* Ag12Zn3Al [P4/mmm], neutral Zn vacancy (site 1 of 2), 32-atom cell, from the pure elements: DFT-r2SCAN defect formation enthalpy ΔH$_f$ 0.67 eV
* BaCa$_3$O$_4$ [Pm$\bar{3}$m]: SevenNet-0 (machine-learned potential) V/N 16.7 Å^3/atom
* Sc$_3$ZrSn$_2$ [P$\bar{4}$m2]: r2SCAN+D3(BJ)-ATM density of states within about 0.4 eV of the Fermi energy 0.727 states/eV per atom
* LaScCuNi3 [P3m1]: BEEF-vdW formation energy -0.33 eV per atom
* Ag$_3$In$_4$Sn [P3m1], Pb$_\text{In}$ defect (next to 3 Ag and 9 In), substitution level 1/16: HSE12 (remark: doubtful) density of states within about 0.4 eV of the Fermi energy 0.317 states/eV per atom
* BaSr2Mg2In2 [R-3m], (11-20) surface, 10.4 Å film: AM05 E$_{vac}$ − E$_F$ 2.14 eV
* Sn$_2$Pt$_2$SSe$_7$ [Cm], 2D form, 1-layer-thick film: rVV10 electron effective mass m* 0.49 m₀
* MgTe [F-43m], Zr substituting for Mg, 1 in 16: DFT (LDA) total magnetization of the cell 1.996 Bohr magnetons, largest single-site spin moment (m$_{max}$) 1.075 Bohr magnetons
* Ti$_2$Sn(001) surface [Cmcm], 6.6 Å thick film: DFT-r2SCAN γ$_{surf}$ 1.72 J/m2
* InGa$_6$As$_7$ [R3], V$_\text{Ga}$ (q = 0) defect (site 2 of 2), relative to the pure elements, supercell of 28 atoms: DFT-PBEsol (remark: doubtful) defect formation enthalpy ΔH$_f$ 3.26 eV
* YAgSe2 [P-3m1]: DFT-r2SCAN formation energy -1.42 eV per atom
* FeAl$_5$ [P2$_1$/m], Fe$_\text{i}$ (q = 0) defect, Fe-rich limit, 36-atom supercell: AM05 (remark: doubtful: it includes the strain energy of another functional's geometry) defect formation enthalpy ΔH$_f$ 0.55 eV